Simulation summary

Formula	Space group	Case	Theory	Remark	Result
low quartz (silicon(IV) oxide)	-	Au<sub>i</sub> defect, most stable geometry for each charge state	DFT-HSE06	the supercell may bias an open shell's anisotropy; not checked against measurements	transition level above the valence band top at a hydrostatic volume change of -1.5% (+2/+1) 0.646 eV; transition level above the valence band top at a hydrostatic volume change of +1.5% (+2/+1) 0.555 eV; transition level above the valence band top at -2% biaxial strain in the (001) plane (+2/+1) 0.699 eV; transition level above the valence band top at +2% biaxial strain in the (001) plane (+2/+1) 0.478 eV; transition level above the valence band top at -1% strain under uniaxial stress along [100] in the most favourable orientation (+2/+1) 0.639 eV; transition level above the valence band top at +1% strain under uniaxial stress along [100] in the most favourable orientation (+2/+1) 0.575 eV
aqueous half-reaction [RuF(OH)3(H2O)2] + H⁺ + e⁻ ⇌ [RuF(OH)2(H2O)3]	-	-	PBE0-D3(BJ)/SMD//B3LYP-D4 with no outer waters	the same calculation in ωB97M-V/SMD missed its lab check; the method's mean absolute error on like measurements is 0.38 V	standard reduction potential vs SHE 0.42 V
aqueous conversion of [Mn(C2H3N3)(H2O)5]²⁺ (octahedral, sextet, ligand bound by 1 ring N, protonated at ring N) to [Mn(C2H3N3)(H2O)6]²⁺ (pentagonal bipyramidal, sextet, ligand bound by 1 ring N, protonated at ring N)	-	balanced by liquid water; ligand, in any protonation state: 1,2,4-triazole	r2SCAN-D4/SMD//B3LYP-D4 with no outer waters	not checked against measurements	standard Gibbs energy change at 25 °C 20.7 kJ/mol
amorphous WO<sub>3</sub> with 4.1 OH/nm² (model of the native oxide on W)	-	reaction O-H* + butanal → O-(butanal·H)*, at a gas pressure of 10 Pa, in a 1.46 nm² simulation cell	transition-state theory on ωB97M-V//r2SCAN+rVV10	r2SCAN+rVV10 missed its lab check on sticking probabilities; one patch of a glass that a learned potential made; the product can fall back, so it assumes a further step that takes 1 s	log10 of the net rate per site in s⁻¹, ignoring competing reactions (150 °C) -8.3; log10 of the net rate per site in s⁻¹, ignoring competing reactions (250 °C) -9.6; log10 of the net rate per site in s⁻¹, ignoring competing reactions (350 °C) -10.4; log10 of the net rate per site in s⁻¹, ignoring competing reactions (450 °C) -11.0
am-InGaZnO<sub>4</sub>	-	O atom (bonded to 1 In and 3 Zn; 3.44 Å from the defect) at interstitial H (charge +1; as a hydroxyl; nearest metals Zn at 2.2 Å, Zn at 2.4 Å, In at 2.5 Å, Ga at 2.7 Å and Ga at 2.8 Å)	DFT-r2SCAN	such values missed their lab check; a learned potential made the glass	quadrupole coupling C_Q of ¹⁷O 2.51 MHz; field-gradient asymmetry η 0.84
isolated neutral Cu–Cs atom pair	-	lowest-energy state found, with respect to the isolated atoms	scalar-relativistic LDA	not checked against measurements; the basis may hold a barely bound electron too tightly	interaction energy (0.4 Å apart) 4499.6 eV
2H-tungsten(IV) sulfide	-	Au<sub>W</sub> defect	r2SCAN+rVV10	this charge state isn't settled	distance from the Au atom to its nearest neighbour, S (charge -2) 2.34 Å; displacement of the Au atom from the lattice site (charge -2) 0.51 Å
the reaction Ir(acac)3* → Ir(CH3C(O)CC(CH3)O)(acac)2* + H* on Ir(111) precovered with 1.2 acac per nm²	-	1.61 nm² cell, acac: acetylacetonate	rev-vdW-DF2	this method missed its lab check on clean surfaces' barriers	activation barrier from the adsorbed reactant 0.30 eV; energy of the transition state less that on the clean surface, both relative to the gas 0.34 eV
N at the Σ11 (113)[1-10] symmetric tilt grain boundary in fcc Rh	-	interstitial, 8.35 solute atoms per nm²	PBEsol + Landauer transport	the same calculation in r2SCAN missed its lab check on pure metals' clean boundaries; may not be converged	specific resistance added to the clean boundary's 0.314 fΩ m²; specific resistance 0.515 fΩ m²; mean electron reflection probability 54.7 %; Landauer conductance per area 1.061 ×10¹⁵ S/m²
the gas-phase dissociation WH2Cl⁻ → WHCl + H⁻	-	-	ωB97M-V//ωB97X-D3(BJ)	not checked against measurements	dissociation energy at 0 K 3.74 eV
prereaction complex for the ligand exchange InF<sub>3</sub>(g) + SiH<sub>3</sub>N(CH<sub>3</sub>)<sub>2</sub>(g) → In(N(CH<sub>3</sub>)<sub>2</sub>)F<sub>2</sub>(g) + SiH<sub>3</sub>F(g)	-	spin singlet	ωB97X-D3(BJ)	-	entropy at 298 K and 1 bar relative to the separated reactants -163.9 J/(mol K); total Hirshfeld charge on the first reactant's atoms -0.34 e
ZrCp2Me2 adsorbed on hydroxylated α-Al2O3(0001), with 15.3 bridging OH per nm²	-	coverage 0.73 per nm², intact	RPBE-D3//r2SCAN+rVV10	not checked against measurements	adsorption energy (negative if bound) -0.91 eV
WNi4	I4/m	-	r2SCAN + Boltzmann transport with electron-phonon scattering	this method missed its lab check	phonon-limited resistivity at 295 K (along a) 32.5 μΩ cm; phonon-limited resistivity at 295 K (along c) 18.4 μΩ cm; phonon-limited resistivity at 295 K (from the conductivity's mean over directions) 25.9 μΩ cm; electron mean free path at 295 K, as ρλ over the phonon-limited resistivity 4.65 nm
gaseous GaCl	-	name: gallium monochloride	CCSD(T)//ωB97X-D3(BJ)	not checked against measurements	adiabatic ionization energy 9.94 eV; adiabatic electron affinity 0.19 eV; anion vertical detachment energy 0.31 eV
t-phase Hf<sub>0.5</sub>Zr<sub>0.5</sub>O<sub>2</sub> (space group P42/nmc) with 18.8 cation% Sn	-	zero stress, one Hf<sub>13</sub>Zr<sub>13</sub>Sn<sub>6</sub>O<sub>64</sub> special quasirandom structure (SQS)	r2SCAN+rVV10	this method missed its lab check; linear only in small fields; functionals disagree widely	mean static permittivity (at fixed strain) 60.9; lowest principal static permittivity (at fixed strain) 17.0; middle principal static permittivity (at fixed strain) 60.6; highest principal static permittivity (at fixed strain) 105.2
unsupported 6-cation-layer (010) slab cleaved from ferroelectric o-Hf<sub>0.5</sub>Zr<sub>0.5</sub>O<sub>2</sub> (Pca21)	-	[001] polar axis, layer-by-layer Hf/Zr ordering, biaxial strain ε = +3%, adsorbate-free	r2SCAN+rVV10	not checked against measurements	effective coordination number in cation layer 1 (counted from the surface, mean of both faces) 5.1; effective coordination number in cation layer 2 (counted from the surface, mean of both faces) 6.8; effective coordination number in cation layer 3 (counted from the surface, mean of both faces) 6.7
TiF<sub>3</sub> on the Si-terminated (021) facet of TiSi<sub>2</sub> in the C49 structure (axis convention a < c < b)	-	-	rev-vdW-DF2	this method missed its lab check; the surface itself rearranges	adsorption energy (negative if bound) -2.37 eV; formation energy (against Ti(s), HF(g) and H2(g)) -5.57 eV
an O vacancy with added 2 H near the interface of amorphous HfO2 on amorphous In3GaZn2O8	-	6.4 Å into the amorphous In3GaZn2O8 from interface 1	DFT-HSE06	one site in one model; shallow levels aren't counted; the passivant doesn't stay bonded at the defect	stable charge across the gap of amorphous In3GaZn2O8 4 e
the reaction cyclo[CCH(O)CH2CH2CHCH]* → cyclo[CCH(O)CH2CHCHCH]* + H* on Ru(10-11)	-	-	harmonic transition-state theory on RPBE//rev-vdW-DF2	-	log10 of the forward rate constant in s⁻¹ (200 °C) 10.1; log10 of the forward rate constant in s⁻¹ (300 °C) 10.7; log10 of the forward rate constant in s⁻¹ (400 °C) 11.1; log10 of the backward rate constant in s⁻¹ (300 °C, per site at unit coverages) 6.9
gaseous CHI	-	name: iodomethylene	r2SCAN-D4//ωB97X-D3(BJ)	a ground state's spin is unsure	adiabatic ionization energy 8.39 eV
Hf(OtBu)4 adsorbed on amorphous HfO2 with 6.7 OH per nm²	-	intact molecule, surface coverage 0.42 nm^-2	r2SCAN+rVV10	not checked against measurements; one small patch, and a learned potential made the glass	adsorption energy (negative if bound) -2.50 eV
clean Al(111) surface after uptake of 3.6 I atoms/nm²	-	reaction 1/2 I2(g) → I(surface), 0.83 nm² supercell	RPBE//r2SCAN+rVV10	r2SCAN+rVV10 missed its lab check	mean reaction energy (from zero up to this coverage) -1.02 eV; mean reaction energy (from 1.2 per nm² up to this coverage) -1.01 eV
P42/mnm SnO<sub>2</sub> with [Hf_Sn] = 1.7×10²¹ cm⁻³ (6.25% of Sn sites)	-	neutral dopants on a regular lattice, r2SCAN cell of the dopant-free crystal, SOC off	DFT-r2SCAN	not checked against measurements	number of free carriers per dopant in the host's bands 0.00
wurtzite zinc monoxide	-	V<sub>O</sub> defect, N↑ − N↓ equivalent to 0 μB at q = +2 and 1 μB at q = +1	DFT-r2SCAN	one charge is never the lowest (negative U); from an extrapolated curve; such values missed their lab check	relaxation energy (charge +1, from the geometry of charge +2) 0.87 eV; Huang Rhys factor (charge +1, from the geometry of charge +2) 54
amorphous Si3N4 with 4.3 NH2 and 4.3 NH per nm²	-	reaction N-H* + Hf(OiPr)4 → N-Hf(OiPr)3* + iPrOH (Hf(OiPr)4 = tetraisopropoxohafnium) at a full inhibitor layer of acetylacetone (enol) (bound by Hacac + NH2* → C5H7O2* + NH3; 3.4 per nm²), 1.16 nm² cell, gas at 10 Pa	transition-state theory on r2SCAN+rVV10	not checked against measurements; from a constrained structure, not a true saddle; its edge-sharing tetrahedra may be unusually reactive; one patch of a glass that a learned potential made; the slab has a lower form; with estimated vibrations	log10 of the reaction probability per collision (250 °C) -48.7
cubic titanium(III) nitride	Fm-3m	O trapped at a vacancy of N, O coordinated by 6 Ti, vacancy formation energy included, O referenced to O<sub>2</sub> gas and removed N to elemental N	r2SCAN+rVV10 on rescaled r2SCAN geometries	not checked against measurements	solution energy (without zero-point energy) -1.57 eV; solution energy (with zero-point energy from r2SCAN) -1.55 eV
short-circuited Al(111)/wurtzite Al<sub>0.67</sub>Sc<sub>0.33</sub>N(0001)/Al(111) capacitor	-	8 cation planes thick, ordered alloy with zigzag chains of the rarer cation, fcc Al strained to fit the film, abrupt single-domain model, with 1/3 F added for each outermost cation at its top interface, polarized away from the top interface	PBEsol on r2SCAN+rVV10 geometries	not checked against measurements; an electrode reconstructed	out-of-plane electric field in the film (negative if it opposes the polarization) -3.7 MV/cm
ZB indium monoarsenide	-	Cr<sub>In</sub> defect	r2SCAN+rVV10 with HSE06 band edges	this method missed its lab check	highest stable charge 1 e; lowest stable charge 0.00 e
β-Ga2O3	C2/m	Ni on Ga's site, on the Ga site with 6 O neighbours at a mean 2.00 Å, net spin 0 μB at charge +1 and 1 μB at charge 0	DD-r2SCAN	-	transition level above valence band (+1/0) 1.31 eV; transition level below conduction band (+1/0) 4.23 eV
tetragonal PtTl<sub>2</sub>	I4/mcm	r2SCAN-relaxed structure	DFT-HSE06	-	product ρλ of resistivity and mean free path (constant mean free path, along a) 13.8 ×10⁻¹⁶ Ω m²; product ρλ of resistivity and mean free path (constant mean free path, along c) 20.8 ×10⁻¹⁶ Ω m²; product ρλ of resistivity and mean free path (constant mean free path, from the conductivity's mean over directions) 15.5 ×10⁻¹⁶ Ω m²
isolated neutral C–Sr atom pair	-	lowest-energy state found, with respect to the isolated atoms	scalar-relativistic r2SCAN	not checked against measurements	interaction energy (0.4 Å apart) 953.4 eV; interaction energy (0.45 Å apart) 691.0 eV; interaction energy (0.5 Å apart) 513.5 eV; interaction energy (0.6 Å apart) 301.6 eV; interaction energy (0.7 Å apart) 184.6 eV; interaction energy (0.8 Å apart) 112.7 eV
one Rh atom on free-standing graphene with a V<sub>1</sub> defect (single C vacancy)	-	at its adsorption site	r2SCAN+rVV10	-	Bader charge of Rh 0.44 e; Hirshfeld moment of Rh 0.32 μB; net spin moment 1 μB; shortest Rh-C distance 1.88 Å